Calculated properties

Crystal & Space group & System & Method & Result \\
\hline
K$_{4}$Ag$_{2}$SbBi & No. 38 & - & PBEsol & formation energy -0.34 eV per atom \\
Al$_{3}$PAs$_{2}$ & No. 119 & (100) surface plane, thickness t = 6.0 Å & PBEsol & mean distance to the nearest neighbour 2.403 Å; distance between the film's outermost nuclei 4.478 Å; shortest distance between two atoms 2.350 Å \\